Simulation summary

Mg14ZrNi (P-6m2), neutral Mg-site vacancy (V_Mg) (next to 12 Mg), 32 atoms per supercell, pure elements as reference by optPBE-vdW (remark: doubtful: it includes the strain energy of another functional's geometry) -> formation energy 0.66 eV
(001) Pb2SO4F2 surface (C2/c), 12.3 Å slab by HSE06 -> electron affinity 1.41 eV
La2Cu3AuAs4 (C222), P on the As site (P_As) (site 3 of 3), substitution level 1/12 by PBEsol -> substitution energy -0.22 eV
SnSi7 (P21/m), neutral F interstitial, 32-atom cell by TM -> density of states within about 0.4 eV of the Fermi level 0.080 states/eV per atom
Ba3Ti2S7 (I4/mmm), neutral Ba-site vacancy (V_Ba) (9-fold site), 24 atoms per supercell, pure elements as reference by PET-MAD-S 1.6 (machine-learned potential) (remark: doubtful: the cell's symmetry or starting geometry may have kept it from a lower structure) -> formation energy 7.21 eV
Ti4Pt4GeSi3 (R3m), neutral Si-site vacancy (V_Si) (site 3 of 3), 36 atoms per supercell, pure elements as reference by SevenNet-0+D3(BJ) (machine-learned potential) -> formation energy 2.55 eV
Nb2Co7 (C2/m), (001) surface, 11.7 Å film by PBEsol -> density of states within about 0.2 eV of the Fermi level 1.354 states/eV per atom, spin polarisation near the Fermi level -45.66 %, largest spin moment on one atom 1.486 μB
Ca2Au3Ga4Al (C222), Sn on the Ga site (Sn_Ga) (site 2 of 3), substitution level 1/12 by r2SCAN -> substitution energy 0.29 eV